First-principles data

CsRbCd2SbAs (Imm2); r2SCAN+SOC; energy of mixing from CsRbCd2Sb2 and CsRbCd2As2 in the P4mm structure 10.51 meV/atom